Computed values

Formula  Space group  Case  Method  Remark  Result
LaAuAgGe2  I-4m2  (100) surface, 6.5 Å film  HISS  -  N(E) within ~0.2 eV of EF 0.339 states/eV per atom
Sc2SiSe  Cmcm  (001) surface, 3.7 Å film  LDA  -  N(E) within ~0.2 eV of EF 1.238 states/eV per atom
Sc5GeS5  C2/m  (100) surface, 11.0 Å film  LDA  -  N(E) within ~0.2 eV of EF 0.387 states/eV per atom
(110) Ni₃Sn₂Sb surface  Cmcm, no. 63  5.9 Å thick film  PBEsol  -  N(E) within ~0.2 eV of EF 0.621 states/eV per atom
(0001) Y₂Pt₆Si surface  R-3m, no. 166  11.5 Å thick film  HSE06  -  N(E) within ~0.2 eV of EF 0.320 states/eV per atom
AuCrTe2  R-3m  -  r²SCAN  -  N(E) within ~0.2 eV of EF 0.093 states/eV per atom; spin polarisation in the vicinity of the Fermi level 85.52 %; max. atomic spin moment ms 3.251 Bohr magnetons
AuAl₈  I4/mmm, no. 139  -  LDA  -  N(E) within ~0.2 eV of EF 0.337 states/eV per atom
CaNiSi2  P63/mmc  (11-20) surface, 9.6 Å film  HSE06  -  N(E) within ~0.2 eV of EF 0.299 states/eV per atom
Zr2BiO2  I4/mmm  (101) surface, 3.5 Å film  r²SCAN  -  N(E) within ~0.2 eV of EF 0.373 states/eV per atom
(10-10) LaY₂In₆ surface  P6/mmm, no. 191  7.4 Å thick film  LDA  doubtful  N(E) within ~0.2 eV of EF 0.717 states/eV per atom
SrLa2Cu6  -  (10-10) film, about 13 Å thick ({11-20} on the underlying hexagonal axes), with Li for the outermost Cu  WC  -  N(E) within ~0.2 eV of EF 0.939 states/eV per atom; max. atomic spin moment ms 0.012 Bohr magnetons
(10-10) Ca₆PdBi₂ surface  P-62m, no. 189  7.2 Å thick film  BEEF-vdW  -  N(E) within ~0.2 eV of EF 0.579 states/eV per atom
(001) Pt₄NiCu₄ surface  I4/mmm, no. 139  5.5 Å thick film  r²SCAN  -  N(E) within ~0.2 eV of EF 0.902 states/eV per atom; spin polarisation in the vicinity of the Fermi level -28.57 %; max. atomic spin moment ms 1.252 Bohr magnetons
VMo4  C2/m  (001) surface, 5.3 Å film  r²SCAN  -  N(E) within ~0.2 eV of EF 0.881 states/eV per atom
Ti5Ru  P63/mmc  (10-10) surface, 9.4 Å film  PBEsol  -  N(E) within ~0.2 eV of EF 1.335 states/eV per atom
(100) SrMg₂Ag₄ surface  I4/mmm, no. 139  14.3 Å thick film  r2SCAN+SOC  -  N(E) within ~0.2 eV of EF 0.428 states/eV per atom
(11-20) ordered W₀.₇₅Mo₀.₂₅C surface  P-6m2, no. 187  4.3 Å thick film  PBEsol  -  N(E) within ~0.2 eV of EF 0.746 states/eV per atom
HfGe2  -  (100) film, about 8 Å thick, with Sn for the outermost Ge  PBEsol  -  N(E) within ~0.2 eV of EF 0.622 states/eV per atom
PtZnIn  -  (110) surface slab, thickness t ≈ 11 Å  r²SCAN  doubtful  N(E) within ~0.2 eV of EF 0.430 states/eV per atom
(11-20) Cr₂HfVN₄ surface  R3m, no. 160  7.6 Å thick film  SOGGA  -  N(E) within ~0.2 eV of EF 0.667 states/eV per atom; spin polarisation in the vicinity of the Fermi level 31.29 %; max. atomic spin moment ms 3.222 Bohr magnetons
(110) Ta₅Pd surface  P4/mmm, no. 123  4.6 Å thick film  r2SCAN+SOC  -  N(E) within ~0.2 eV of EF 1.205 states/eV per atom
(101) Ba₅Ag surface  P4/mmm, no. 123  8.1 Å thick film  HISS  -  N(E) within ~0.2 eV of EF 1.604 states/eV per atom
Hf2Ge  I4/mcm  (100) surface, 13.1 Å film  r²SCAN  -  N(E) within ~0.2 eV of EF 0.577 states/eV per atom
(110) Ti₃CoPd₂ surface  P4/mmm, no. 123  7.9 Å thick film  r²SCAN  -  N(E) within ~0.2 eV of EF 0.722 states/eV per atom; spin polarisation in the vicinity of the Fermi level 25.63 %; max. atomic spin moment ms 1.571 Bohr magnetons